Computed values

crystal	symmetry	system	method	calculated bandgap [eV]	expt.
CV2	P-3m1	-1.2% uniaxial strain along [0001]	r²SCAN	0.00	unstrained VC0.5 (alloy, orthorhombic, Pbcn): band gap 0 eV (a metal, no gap)